Computed values

With HSE, we obtain for V_O + S near the interface of a-Al₂O₃ on a-InGaZn₄O₇ (0.1 Å from interface 1 on the amorphous Al₂O₃ side) (remark: one site in one model; a metastable level; the defect moves or rebonds away from this site; its depth differs with its charge; this method missed its lab check) a +6/+4 CTL referenced to the VBM of amorphous InGaZn₄O₇ of 1.05 eV.